DFT results

r2SCAN ΔSCF on r2SCAN+rVV10 geometries gives an O atom (bonded to H and C, and to Hf of the surface; donating an H bond to O) of intact adsorbed EtOH on fluorinated monoclinic HfO$_2$(001) surface with 7.6 bridging F atoms per nm² (areal coverage of 0.95 per square nanometer) (remark: its lab check passed, but had no case like this; one of several forms of this termination; the surface is metastable, as it has a lower form) an E$_B$(O 1s) (adsorbate-free surface E$_{vac}$ = 0, calibrated to one experimental line) of 539.13 eV, an O 1s core-level shift with respect to the substrate line of 2.69 eV, an initial-state O 1s chemical shift referenced to the substrate signal of 1.24 eV and a final-state contribution to the O 1s core-level shift relative to the substrate peak of 1.45 eV.
HSE06 ΔSCF on r2SCAN+rVV10 geometries predicts that a surface O atom (bonded to 2 Zr, and to Hf of the adsorbate; 0.7 Å below the adsorbate-free surface's top heavy atom; one of 2 alike) beside the adsorbed product of the step O-Hf(NMe2)3* + H2O → O-Hf(NMe2)2(OH)* + HNMe2 (earlier: Hf(NMe2)4 binds at O-H and loses NMe2 as HNMe2) on hydroxylated monoclinic ZrO$_2$(001) surface (7.5 bridging OH/nm²) (areal coverage of 0.93 per square nanometer) (remark: its lab check passed, but had no case like this; the product may have lower forms) has an E$_B$(O 1s) (adsorbate-free surface E$_{vac}$ = 0, calibrated to one experimental line) of 534.67 eV and an O 1s core-level shift with respect to the substrate line of -0.38 eV.
HSE06 ΔSCF on r2SCAN+rVV10 geometries gives an O atom (in C6H16HfN2O; bonded to Hf; accepting 2 H bonds from O) of the adsorbed product of the step O-Hf(NEtMe)3* + O → O-HfO(NEtMe)2* + NEtMe (earlier: Hf(NEtMe)4 binds at O-H and loses NEtMe as HNEtMe) on α-cristobalite SiO2(101) with 4.9 single silanols per nm² (coverage 0.61 per nm²) (remark: its lab check passed, but had no case like this; the product may have lower forms) an E$_B$(O 1s) (adsorbate-free surface E$_{vac}$ = 0, calibrated to one experimental line) of 534.82 eV and an O 1s core-level shift with respect to the substrate line of -3.13 eV.